Relaxed structures from a DFT study of N on O's site near the interface of amorphous Al2O3 on amorphous InGaZn4O7

They can include metastable forms and reference structures, such as a clean host or a free molecule. Learned potentials proposed many of the starting structures, and made any amorphous part.

A periodic cell (Al104Ga22In22NO309Zn88, charge -1), relaxed in HSE06:
546
Lattice="11 11 0 -11 11 0 0 0 25.5228" pbc="T T T"
Zn 3.573 4.399 0.03
Al 3.615 12.346 0.034
Al -7.382 12.351 0.033
Zn 3.566 15.392 0.029
Zn 0.557 1.345 0.189
O -2.437 7.764 0.165
Zn 0.556 12.34 0.189
O -5.48 14.886 0.161
O 5.515 14.881 0.16
O -2.438 18.765 0.165
Al -0.31 4.595 0.327
Al -0.304 15.585 0.323
Zn 2.241 6.981 0.355
Zn -0.48 7.914 0.412
Zn -5.91 8.638 0.358
Zn 5.088 8.633 0.359
Zn 2.238 17.98 0.368
Zn -0.481 18.91 0.417
Ga -4.353 11.501 0.492
Ga 6.641 11.502 0.489
O -3.995 9.732 0.56
O 7 9.734 0.564
In -3.424 5.83 0.656
In -3.422 16.826 0.658
O -7.796 8.846 0.77
O 3.2 8.843 0.76
O 2.999 5.619 1.417
O -4.99 7.206 1.41
O 6.013 7.202 1.413
Zn -2.377 13.292 1.419
Zn 8.622 13.289 1.421
O 2.999 16.612 1.42
O -7.037 12.858 1.692
O 3.956 12.861 1.691
O -0.562 1.552 1.831
O -0.563 12.553 1.831
O -3.224 3.977 2.056
O -0.129 4.485 2.111
O 0.869 7.606 2.091
In -3.251 8.456 2.099
In 7.751 8.453 2.099
O -4.128 12.36 2.1
O 6.865 12.36 2.099
O -3.225 14.98 2.059
O -0.122 15.476 2.106
O 0.873 18.601 2.091
In -5.279 14.195 2.26
In 5.721 14.197 2.255
Zn 4.465 6.523 2.375
Zn 4.464 17.526 2.372
O -2.353 6.586 2.543
O -2.339 17.587 2.546
Zn 1.367 5.707 2.566
Zn -8.63 8.905 2.614
Zn 2.367 8.909 2.603
Zn 1.367 16.7 2.571
Zn -0.262 10.896 2.813
Zn 10.74 10.894 2.81
O -1.464 9.366 2.938
O -1.461 20.363 2.936
O -9.31 10.686 3.024
O 1.687 10.687 3.025
Ga -7.942 11.959 3.049
Ga 3.054 11.959 3.049
Zn 0.34 2.798 3.149
Zn 0.339 13.795 3.153
O 4.87 4.872 3.304
O 4.877 15.878 3.3
Zn -0.509 7.703 3.539
Zn -0.508 18.699 3.538
In -2.06 4.826 3.631
O -7.204 7.912 3.621
O 3.793 7.915 3.613
O -4.047 9.579 3.625
O 6.955 9.577 3.622
In -2.057 15.825 3.636
O 2.184 2.452 3.789
O -6.593 11.017 3.846
O 4.402 11.017 3.845
O 2.182 13.451 3.794
Zn -4.689 11.645 3.854
Zn 6.303 11.643 3.85
O 1.962 5.463 4.44
Zn -5.711 8.939 4.443
Zn 5.291 8.934 4.435
O -5.441 13.543 4.36
O 5.544 13.548 4.356
O 1.964 16.457 4.445
In 3.438 3.859 4.64
Ga -2.366 10.003 4.582
Ga 8.635 10.003 4.578
In 3.449 14.856 4.627
O -0.789 3.391 4.68
O -0.786 14.397 4.682
Zn -5.245 5.714 4.832
O 10.271 11.149 4.788
O -0.733 11.153 4.791
Zn -5.242 16.706 4.833
O 0.91 8.369 4.871
O 0.915 19.364 4.868
O -1.035 6.291 5.01
O -1.031 17.293 5.021
Zn 2.602 7.321 5.071
Zn 2.606 18.313 5.08
O -3.42 5.016 5.277
Zn -10.023 10.297 5.281
Zn 0.97 10.301 5.289
O 7.668 11.417 5.343
O -3.416 16.015 5.281
O -3.333 11.411 5.359
O -4.661 7.364 5.561
O 6.34 7.36 5.553
In 0.391 4.823 5.729
O -2.078 8.608 5.745
Zn -6.736 11.469 5.731
Zn 4.252 11.455 5.734
In 0.394 15.823 5.739
O -2.077 19.613 5.749
Ga -2.886 6.856 5.901
Zn -1.582 12.53 5.949
Zn 9.418 12.539 5.93
Ga -2.885 17.858 5.902
O -6.353 15.63 6.087
O 4.639 15.638 6.083
O -5.911 9.737 6.204
O 5.1 9.737 6.191
O -8.586 11.222 6.212
O 2.406 11.221 6.223
In -4.548 14.21 6.189
In 6.444 14.214 6.182
In -0.279 7.911 6.603
In -0.275 18.911 6.602
O 1.816 3.581 6.664
O 1.804 14.585 6.691
O 3.24 7.735 6.842
Zn -4.366 10.798 6.924
Zn 6.635 10.807 6.909
O 3.245 18.728 6.852
Zn 1.526 1.66 7.041
O -5.624 12.452 7.025
O 5.368 12.453 7.022
Zn 1.527 12.662 7.058
O 8.182 13.446 7.137
Zn -5.667 8.132 7.243
Zn 5.32 8.134 7.232
O -2.809 13.448 7.152
O 0.561 6.146 7.414
O 0.704 9.492 7.443
O 0.563 17.15 7.429
O 0.726 20.483 7.441
Zn -8.22 9.586 7.456
Zn 2.749 9.577 7.477
O -0.296 1.465 7.59
O -0.296 12.47 7.607
O -2.251 6.918 7.716
O -2.253 17.923 7.719
Zn 4.698 5.114 7.976
Zn 4.687 16.114 7.972
Zn 2.333 6.77 8.225
O -4.73 15.045 8.192
O 6.255 15.038 8.185
Zn 2.331 17.783 8.242
O 6.766 9.654 8.449
Zn -1.297 2.852 8.543
Ga 1.979 3.83 8.524
O -5.391 6.751 8.541
O 5.614 6.758 8.531
O -4.22 9.634 8.458
Ga 1.977 14.834 8.547
Zn -6.751 12.181 8.591
Zn 4.235 12.172 8.585
Zn -1.285 13.856 8.564
Zn 0.047 21.827 8.648
Zn 0.04 10.83 8.669
Zn -3.688 5.624 8.844
Zn -3.99 13.375 8.821
Zn 6.988 13.363 8.806
Zn -3.674 16.63 8.842
O -7.151 10.297 8.928
O 3.826 10.295 8.931
O -8.436 13.114 8.89
O 2.563 13.119 8.907
Zn -0.749 5.708 8.966
Zn -0.73 16.71 8.986
O 3.124 5.118 9.103
In 8.328 8.524 9.14
O 3.125 16.125 9.121
In -2.649 8.506 9.16
O -2.214 4.459 9.333
O 0.398 4 9.406
O -2.198 15.466 9.35
O 0.412 15.007 9.456
O -1.487 10.126 9.714
O 9.52 10.123 9.696
O 2.334 7.753 9.819
O -5.299 12.402 9.94
O 5.684 12.395 9.939
O 2.362 18.746 9.855
Zn -5.271 10.24 10.108
Zn 5.704 10.24 10.102
O -2.422 13.044 10.095
O 8.559 13.034 10.064
O -9.81 10.957 10.248
O -0.556 7.124 10.263
O 1.168 10.971 10.267
O -0.527 18.126 10.28
O -3.448 7.082 10.42
Zn -5.454 7.272 10.407
Zn 5.541 7.273 10.398
O -3.444 18.091 10.408
In -8.132 9.611 10.7
In 2.845 9.602 10.711
Ga -2.415 11.372 10.841
Ga 8.581 11.371 10.827
In -8.847 12.686 10.982
In 2.144 12.683 10.998
Ga -2.582 3.66 11.108
Ga 1.09 7.265 11.056
Ga -2.558 14.676 11.131
Ga 1.11 18.262 11.077
O -6.219 8.841 11.245
O 4.77 8.837 11.233
Zn 3.487 16.098 11.246
Zn 3.479 5.098 11.251
Zn 0.412 4.391 11.376
O -3.805 10.389 11.393
O 7.199 10.37 11.362
Ga -5.586 13.471 11.404
Ga 5.397 13.451 11.409
O -4.377 14.886 11.365
O 6.598 14.877 11.352
Zn 0.426 15.386 11.431
Zn -0.197 20.975 11.411
Zn -0.206 9.956 11.452
O -7.288 14.173 11.469
O 3.701 14.176 11.498
Zn -2.003 17.962 11.732
O -1.4 4.906 11.83
Zn -2 6.962 11.755
O -7.509 11.314 11.829
O 3.49 11.312 11.826
O 4.966 6.137 11.932
O -1.385 15.938 11.851
O 1.715 5.758 12.009
O -6.04 6.141 11.952
O 1.232 8.805 12.024
O 1.727 16.771 12.063
O 1.22 19.814 12.052
O 0.742 2.655 12.154
O -1.201 11.425 12.199
O 9.818 11.441 12.158
O 0.735 13.639 12.191
O -1.553 8.654 12.663
O -1.57 19.659 12.651
Zn -4.52 5.28 12.782
Zn -4.523 16.297 12.789
O -2.558 2.597 12.87
O -2.523 13.644 12.916
Zn -6.232 7.853 12.991
Zn 4.736 7.851 12.985
Zn 7.756 9.576 13.03
Ga -0.806 1.987 13.141
Zn -3.192 9.608 13.057
O -5.359 12.635 13.137
O 5.616 12.621 13.145
Ga -0.805 12.959 13.166
Al -6.864 11.538 13.426
Al 4.094 11.504 13.444
O -2.992 6.225 13.598
O -2.988 17.244 13.611
Zn 0.04 19.582 13.703
Zn -1.306 5.271 13.778
Zn 0.058 8.671 13.787
Zn -1.323 16.306 13.808
O 3.043 7.49 13.872
O 3.04 18.538 13.89
Al 1.981 6.075 14.019
Al 2.037 17.078 14.046
O -4.629 8.324 14.124
O 6.37 8.334 14.088
Ga -3.882 13.429 14.131
Ga 7.113 13.398 14.114
Zn 4.312 14.239 14.092
Zn -6.689 14.264 14.132
Zn 1.579 2.677 14.151
O 2.713 4.427 14.219
O 0.188 6.614 14.157
Zn 1.563 13.676 14.195
O -6.753 9.985 14.34
O 4.252 9.957 14.337
O -7.793 12.659 14.301
O 3.186 12.658 14.3
O -4.81 15.075 14.348
O 6.192 15.054 14.345
O 2.745 15.437 14.252
O 0.259 17.681 14.254
O 0.231 1.21 14.392
O -0.512 3.665 14.381
O -0.431 14.785 14.407
O 0.145 12.304 14.531
O 7.225 10.648 14.608
O -3.786 10.653 14.626
O 1.257 20.621 14.859
Al -3.389 7.306 14.964
Al -8.123 8.925 14.953
Al 2.846 8.871 14.969
N 1.196 9.536 15.04
Al -3.429 18.317 14.976
Al 5.804 9.755 15.245
Al -5.194 9.757 15.26
Al -10.619 10.998 15.566
Al 0.362 11.004 15.642
O -1.903 7.819 15.819
O -3.226 12.901 15.794
O 7.802 12.887 15.77
O -1.961 18.83 15.846
O 1.756 6.01 15.943
O 4.322 5.684 16.008
Al 0.116 6.745 15.995
O 9.723 10.425 15.969
O -1.332 10.451 16.036
Al -2.9 11.193 16.024
Al 8.133 11.18 15.986
O 4.377 16.697 16.024
O 1.871 17.039 16.011
Al -0.265 3.777 16.095
Al 2.907 4.494 16.14
Al -0.226 14.787 16.121
Al -5.119 15.786 16.071
Al 5.91 15.769 16.059
Al 0.23 17.719 16.074
O -4.124 6.362 16.241
O 4.588 14.243 16.173
O -6.392 14.25 16.175
Al 2.988 15.442 16.161
O -4.234 17.396 16.207
O 1.475 3.27 16.25
O 1.508 14.288 16.288
O -0.951 5.407 16.52
O 3.284 8.32 16.609
O -7.801 8.429 16.602
O -5.68 11.162 16.567
O 5.334 11.159 16.555
O -0.854 16.443 16.618
O -4.628 8.903 16.712
O 6.404 8.91 16.694
O -3.624 4.141 16.997
Al -1.234 8.964 16.973
O -3.602 15.188 16.999
Al -1.269 19.962 16.971
O -10.082 11.552 17.062
Al -6.158 12.79 17.121
Al 4.835 12.773 17.115
O 0.339 19.203 17.078
O -1.148 2.862 17.244
O 0.265 8.055 17.223
O 0.76 11.654 17.169
O -1.183 13.953 17.266
Al 3.549 6.529 17.416
Al 3.508 17.505 17.404
Al 1.616 2.021 17.524
Al -2.486 5.39 17.504
Al 7.962 13.528 17.529
Al -3.05 13.557 17.537
Al 1.611 13.04 17.57
Al -2.394 16.336 17.577
Al 1.914 8.616 17.736
O 7.741 11.026 17.732
Al 6.441 7.447 17.775
Al -4.578 7.47 17.806
O -3.305 11.037 17.765
Al 1.931 19.667 17.834
O 3.046 4.756 17.921
O -7.719 12.548 17.943
O 3.274 12.519 17.934
O 3.082 15.745 17.945
Al 6.09 10.235 17.964
Al -4.935 10.252 17.987
O 6.16 13.32 18.214
O -4.837 13.354 18.221
O 5.056 6.541 18.439
O -5.978 6.574 18.437
O -3.193 17.593 18.546
O -3.227 6.606 18.576
O 2.443 7.215 18.636
O 2.423 18.213 18.633
O -1.539 9.439 18.675
O -1.517 20.441 18.67
O -8.79 10.046 18.849
O 2.175 10.003 18.778
O 1.092 2.957 18.921
O 1.1 13.991 18.957
Al -0.805 3.09 19.089
O -1.832 4.588 19.066
O -5.027 8.83 19.087
O 6 8.811 19.068
O -2.207 12.907 19.088
O 8.788 12.91 19.099
Al -0.803 14.078 19.115
O -1.814 15.588 19.147
Al -2.069 11.143 19.229
Al 8.939 11.149 19.238
Al 3.305 11.283 19.2
O -5.928 11.141 19.329
O 5.069 11.102 19.304
Al -7.684 11.359 19.252
Al 2.507 4.206 19.472
Al 2.515 15.217 19.5
Al -5.266 14.111 19.731
Al 5.737 14.107 19.712
Al -0.998 8.499 20.048
O -4.549 4.697 20.052
O 1.143 5.3 20.079
Al -2.809 5.625 20.135
Al -5.806 5.941 20.075
Al 5.197 5.936 20.085
O -7.063 14.12 20.1
O 3.948 14.13 20.103
O -4.542 15.699 20.072
O 1.136 16.322 20.086
Al -1.001 19.523 20.07
O 0.723 8.404 20.197
Al -2.826 16.643 20.16
O 0.724 19.421 20.161
Al 2.02 6.98 20.325
O -0.334 11.253 20.265
O 10.67 11.257 20.265
Al 2.025 17.977 20.34
Al 1.163 10.137 20.387
Al -9.823 10.154 20.428
O -1.665 6.993 20.462
O -1.691 18.025 20.471
O 3.581 5.58 20.64
Al 5.055 8.645 20.559
Al -5.96 8.651 20.576
O -3.249 10.827 20.563
O 7.752 10.816 20.555
O 3.574 16.591 20.64
Al 6.091 11.343 20.822
O -8.562 11.435 20.793
O 2.449 11.381 20.752
O -0.469 3.037 20.934
Al -4.902 11.356 20.852
O -7.687 8.345 20.985
O 3.33 8.34 20.976
O -0.472 14.026 20.955
O 5.901 13.062 21.129
O -5.149 7.164 21.193
O 5.867 7.162 21.191
O -5.113 13.075 21.153
Al 0.58 4.357 21.42
Al 0.566 15.362 21.417
O -1.495 9.183 21.637
Al -0.26 1.437 21.662
O -5.701 9.999 21.66
O 5.316 9.989 21.651
Al -0.253 12.42 21.666
O -1.48 20.205 21.653
Al -6.766 13.644 21.845
Al 4.263 13.634 21.832
O 2.199 3.755 22.046
O -2.623 5.545 22.015
O 2.187 14.772 22.034
O -2.624 16.561 22.031
O 1.848 6.64 22.134
O 1.843 17.651 22.144
Al -1.971 7.3 22.179
Al -2.592 10.494 22.219
Al 8.399 10.5 22.227
Al -1.972 18.307 22.196
O -10.053 10.086 22.364
O 0.939 10.089 22.355
Al 3.287 5.341 22.5
Al 2.35 11.312 22.546
O -1.759 12.129 22.531
O 9.233 12.138 22.522
Al 3.284 16.338 22.503
Al -8.657 11.33 22.584
Al 2.988 8.068 22.737
O 3.955 12.146 22.742
Al -8.016 8.069 22.752
O -7.051 12.159 22.776
O -6.286 15.084 22.821
O 4.716 15.077 22.814
O 1.058 1.627 22.931
O 1.083 12.621 22.911
O -0.205 4.81 22.959
O -3.364 7.92 23.013
O 7.635 7.941 23.013
O -4.16 11.329 23.002
O 6.842 11.327 23.009
O -0.212 15.824 22.957
Al -5.023 7.214 23.081
Al 5.98 7.22 23.081
O -6.785 6.824 23.165
O 4.22 6.827 23.161
Al -2.04 4.589 23.334
O -0.56 7.492 23.261
Al -2.04 15.589 23.338
O -0.559 18.502 23.27
Al -0.384 9.309 23.352
Al -5.931 10.575 23.38
Al 5.072 10.574 23.37
O -3.438 14.384 23.399
O 7.559 14.383 23.401
Al -0.387 20.319 23.365
O -7.741 9.85 23.483
O 3.259 9.851 23.469
Al -3.096 12.663 23.547
Al 0.827 6.362 23.642
Al 7.901 12.664 23.55
Al 0.824 17.361 23.648
Al 1.642 3.275 23.77
Al 1.651 14.262 23.756
O -2.036 9.944 23.883
O 8.964 9.956 23.894
Al -4.954 15.219 23.997
Al 6.042 15.216 23.999
O 2.28 5.095 24.081
O -5.244 8.869 24.078
O 5.753 8.872 24.081
O 2.28 16.088 24.081
O -4.466 5.876 24.215
O 1.944 7.873 24.205
O -4.46 16.88 24.213
O 1.943 18.871 24.221
Al -3.299 8.89 24.542
Al 7.699 8.899 24.548
O -7.994 13.742 24.769
O 3.015 13.733 24.754
Al -8.879 9.575 24.997
Al 2.119 9.576 24.984
O 0.389 3.17 25.096
O -1.921 4.754 25.114
O 0.299 9.537 25.066
O -5.953 11.415 25.078
O 5.044 11.419 25.069
O 0.393 14.161 25.081
O -1.919 15.746 25.119
O 0.3 20.54 25.076
O -2.98 12.478 25.271
O 8.018 12.479 25.273
O 0.349 6.16 25.412
O 0.347 17.155 25.414
O -8.826 11.325 25.488
O 2.172 11.32 25.498
